Simulation summary

Compound	Case	Method	Remark	Ni 2p3/2 core-electron binding energy (CEBE) from E_F on a scale anchored to one measured line [eV]	Ni 2p3/2 binding energy shift relative to the substrate peak [eV]	Initial-state contribution to the Ni 2p3/2 core-level shift relative to the substrate peak [eV]	Final-state term of ΔE_B(Ni 2p3/2) relative to the substrate peak [eV]
clean NiAl(110)	surface Ni atom (bonded to H, 6 Al and 4 Ni, and to Si of the adsorbate; level with the adsorbate-free surface's top heavy atom; one of 2 alike) beside intact adsorbed SiH3(NMe2), 1.08 nm⁻² coverage	r2SCAN ΔSCF on r2SCAN+rVV10 geometries	its lab check passed, but had no case like this	853.40	0.53	0.55	-0.02